DFT results

Crystal & Symmetry & Functional & Result \\
\hline
Bi2Sb2Te3 & R-3m, No. 166 & r²SCAN+rVV10 & absorption of a small sphere in water (400 to 700 nm) 8.3 μm²/μm³; absorption of a small sphere in water (700 to 1350 nm) 2.0 μm²/μm³ \\
LiSrP3O9 & P-1, No. 2 & HSE06 & calculated band gap 7.6 eV \\
barium terbium sulfide BaTb2S4 & Pnma, No. 62 & r²SCAN+rVV10 & elastic constant (C11) 94.1 GPa; elastic constant (C12) 38.3 GPa; elastic constant (C13) 39.2 GPa; elastic constant (C22) 126 GPa; elastic constant (C23) 51.2 GPa; elastic constant (C33) 116 GPa \\
Mn2Ga2S5 & P-3m1 & r²SCAN+rVV10 & field gradient Vzz (Mn) 0.195 ×10²¹ V/m²; field gradient's asymmetry (Mn) 0.63; quadrupole coupling size (Mn) 1.56 MHz; highest NQR line (Mn) 0.438 MHz; field gradient Vzz (Ga) -6.35 ×10²¹ V/m²; field gradient's asymmetry (Ga) 0.01 \\